{"formula": "ReMoO6", "sg": "P4212, no. 90", "xc": "LDA", "remark": "doubtful", "mean density of states in a window of roughly ±0.4 eV centred on E_F [states/eV per atom]": 0.150}
{"formula": "B4Si", "sg": "R-3m, no. 166", "xc": "r²SCAN", "mean density of states in a window of roughly ±0.4 eV centred on E_F [states/eV per atom]": 0.060}
{"formula": "W3AlC2", "sg": "P63/mmc, no. 194", "xc": "LAK", "mean density of states in a window of roughly ±0.4 eV centred on E_F [states/eV per atom]": 0.636}
{"formula": "Mo5B6", "sg": "Cmmm", "case": "-3% biaxial strain in the (001) plane", "xc": "PBEsol", "mean density of states in a window of roughly ±0.4 eV centred on E_F [states/eV per atom]": 0.430, "energy relative to the unstrained structure [meV/atom]": 32.73, "average in-plane normal stress (+ tensile, − compressive) [GPa]": -16.93}